C40H26K2O8 (C2/c); r²SCAN+SOC; valence-band spin splitting Δv: 0.00 meV; linear spin-splitting coefficient for holes: 0.00 eV Å; conduction-band spin splitting Δc: 0.00 meV; CB spin-splitting coefficient α: 0.00 eV Å
Ba2SrCrN4 (Pmmn); r²SCAN+SOC; valence-band spin splitting Δv: 0.00 meV; linear spin-splitting coefficient for holes: 0.00 eV Å; conduction-band spin splitting Δc: 0.00 meV; CB spin-splitting coefficient α: 0.00 eV Å
KLuGeS4 (P2_1, monoclinic); r²SCAN+SOC; valence-band spin splitting Δv: 3 meV; linear spin-splitting coefficient for holes: 0.05 eV Å; conduction-band spin splitting Δc: 0.00 meV
C17H16N4O2 (P-1, triclinic); r²SCAN+SOC; valence-band spin splitting Δv: 0.00 meV; linear spin-splitting coefficient for holes: 0.00 eV Å; conduction-band spin splitting Δc: 0.00 meV; CB spin-splitting coefficient α: 0.00 eV Å
cesium lithium bismuth bromide (Cs2LiBiBr6) (Fm-3m, cubic); r²SCAN+SOC; valence-band spin splitting Δv: 0.00 meV; linear spin-splitting coefficient for holes: 0.00 eV Å; conduction-band spin splitting Δc: 0.00 meV; CB spin-splitting coefficient α: 0.00 eV Å
Sr2ZnSbN (P2_1/m, monoclinic); r²SCAN+SOC; valence-band spin splitting Δv: 0.00 meV; linear spin-splitting coefficient for holes: 0.00 eV Å; conduction-band spin splitting Δc: 0.00 meV; CB spin-splitting coefficient α: 0.00 eV Å
CeZnF6 (R-3); r²SCAN+SOC; valence-band spin splitting Δv: 0.00 meV; linear spin-splitting coefficient for holes: 0.00 eV Å; conduction-band spin splitting Δc: 0.00 meV; CB spin-splitting coefficient α: 0.00 eV Å
CsYBe2F8 (R32); r²SCAN+SOC; valence-band spin splitting Δv: 36 meV; linear spin-splitting coefficient for holes: 0.18 eV Å; conduction-band spin splitting Δc: 0.00 meV
(NH4)2Se2 (Amm2); r²SCAN+SOC; valence-band spin splitting Δv: 0.00 meV; conduction-band spin splitting Δc: 0.00 meV
Y2MoSiO8 (I-4); r²SCAN+SOC; valence-band spin splitting Δv: 10 meV; conduction-band spin splitting Δc: 0.00 meV
AcZnAsO (P4/nmm); r²SCAN+SOC; valence-band spin splitting Δv: 0.00 meV; linear spin-splitting coefficient for holes: 0.00 eV Å; conduction-band spin splitting Δc: 0.00 meV; CB spin-splitting coefficient α: 0.00 eV Å
sodium lithium aluminum phosphide (Na2LiAlP2) (Cmce, orthorhombic); r²SCAN+SOC; valence-band spin splitting Δv: 0.00 meV; linear spin-splitting coefficient for holes: 0.00 eV Å; conduction-band spin splitting Δc: 0.00 meV; CB spin-splitting coefficient α: 0.00 eV Å
In(NH3)F3 (Aem2, orthorhombic); r²SCAN+SOC; valence-band spin splitting Δv: 0.00 meV; conduction-band spin splitting Δc: 0.00 meV
LaWN3 (lanthanum tungsten nitride) (Pmc2_1, orthorhombic); r²SCAN+SOC; valence-band spin splitting Δv: 0.00 meV; conduction-band spin splitting Δc: 10 meV; CB spin-splitting coefficient α: 0.22 eV Å
potassium cerium gold selenide (K2CeAu2Se4) (C2/m, monoclinic); r²SCAN+SOC; valence-band spin splitting Δv: 0.00 meV; linear spin-splitting coefficient for holes: 0.00 eV Å; conduction-band spin splitting Δc: 0.00 meV; CB spin-splitting coefficient α: 0.00 eV Å
strontium calcium bismuth oxide (Sr3CaBi2O9) (P-1, triclinic); r²SCAN+SOC; valence-band spin splitting Δv: 0.00 meV; linear spin-splitting coefficient for holes: 0.00 eV Å; conduction-band spin splitting Δc: 0.00 meV; CB spin-splitting coefficient α: 0.00 eV Å
potassium palladium oxide (K2PdO2) (Immm, orthorhombic); r²SCAN+SOC; valence-band spin splitting Δv: 0.00 meV; linear spin-splitting coefficient for holes: 0.00 eV Å; conduction-band spin splitting Δc: 0.00 meV; CB spin-splitting coefficient α: 0.00 eV Å
CsAlP2Se2S5 (C2); r²SCAN+SOC; valence-band spin splitting Δv: 50 meV; conduction-band spin splitting Δc: 0.00 meV; CB spin-splitting coefficient α: 0.05 eV Å
FrTaN2 (I-42d); r²SCAN+SOC; valence-band spin splitting Δv: 0.00 meV; conduction-band spin splitting Δc: 1 meV
Tl5GaCl8 (F-43m); r²SCAN+SOC; valence-band spin splitting Δv: 28 meV; conduction-band spin splitting Δc: 0.00 meV; CB spin-splitting coefficient α: 0.08 eV Å
thallium lanthanum sulfide (TlLa5S8) (I-4, tetragonal); r²SCAN+SOC; valence-band spin splitting Δv: 0.00 meV; linear spin-splitting coefficient for holes: 0.08 eV Å; conduction-band spin splitting Δc: 0.00 meV
LaICl2 (P21/m); r²SCAN+SOC; valence-band spin splitting Δv: 0.00 meV; linear spin-splitting coefficient for holes: 0.00 eV Å; conduction-band spin splitting Δc: 0.00 meV; CB spin-splitting coefficient α: 0.00 eV Å
C26H48Cl2P2Pd (P1); r²SCAN+SOC; valence-band spin splitting Δv: 6 meV; linear spin-splitting coefficient for holes: 0.07 eV Å; conduction-band spin splitting Δc: 0.00 meV
magnesium cadmium oxide (MgCd7O8) (P3m1, trigonal); r²SCAN+SOC; valence-band spin splitting Δv: 0.00 meV; linear spin-splitting coefficient for holes: 0.07 eV Å; conduction-band spin splitting Δc: 0.00 meV